Formula; Space group; Case; Method; Remark; Isotropic part of the ¹⁷O hyperfine tensor [MHz]; ¹⁷O dipolar hyperfine coupling T (A∥ = a_iso + 2T) [MHz]
alpha-Al2O3; R-3c, no. 167; Ge-Si pair (Ge_Al–Si_Al), charge +1, spin 1/2, about C1 symmetry, nucleus: O with 3 Al at 1.84 to 1.94 Å and 1 Ge at 2.14 Å, 2.14 Å from the atom with the most spin; r2SCAN on HSE06 geometries; "this charge is never the stable one; in a test radical the isotropic part was over 25% off the all-electron value"; -73.6; -12.9